{"formula": "gas-phase dissociation AsHMe → AsH + CH3", "xc": "CCSD(T)//ωB97X-D3(BJ)", "remark": "not checked against measurements", "bond dissociation energy (BDE) at 0 K [eV]": 2.43}